First-principles data

- tetragonal YCr₂Si₂ (I4/mmm, no. 139): LDA (VWN) density of states within about 0.2 eV of the Fermi level 0.475 states/eV per atom, largest spin moment on one atom 1.536 μB
- orthorhombic nitrous oxide (Pnma, no. 62), [001]–[100] shear strain: +3.38%: DFT (LDA) calculated smallest direct gap 5.926 eV